Calculated properties

Formula & Space group & Case & Functional & Remark & Result \\
\hline
Tl2O6BrCl & R3m & - & DFT (PBEsol) & - & static dielectric constant 18.4 \\
BaMoF6 & - & thin film exposing the (11-20) face, about 11 Å thick (on the ordered crystal's own axes) & HSE06 hybrid DFT & - & net magnetic moment 0.25 μB per atom \\
Ta2Se & P4/nmm & sheet, 1 layer & r2SCAN+D3(BJ) & - & cleavage energy 0.75 J/m² \\
Cd2SeTe (100) & P4/nmm & 8.3 Å film & r2SCAN meta-GGA & - & mean distance to the nearest neighbour 2.644 Å; distance between the film's outermost nuclei 8.233 Å; shortest distance between two atoms 2.579 Å \\
In5Al2PAs6 & Imm2 & As_{i} (q = 0) center, 28-atom cell & r2SCAN meta-GGA & - & largest shift of a host atom 1.223 Å \\
Hg3SeTe2 & Imm2 & Zn_{Hg} center (next to 2 Se and 2 Te), 1 in 15 & r2SCAN+SOC & doubtful: it includes the strain energy of another functional's geometry & substitution energy -0.72 eV \\
Na2LaBiTe4 & P2/m & Zr_{La} center, 1 in 4 & optPBE-vdW & doubtful: the moment doesn't fit the electron count, so bands are partly filled on this k-mesh & net spin moment of the cell 0.787 μB; largest spin moment on one atom 0.432 μB \\
Mg4ZnSn3 (110) & P4/mmm & 6.8 Å film & r2SCAN meta-GGA & - & work function 3.95 eV \\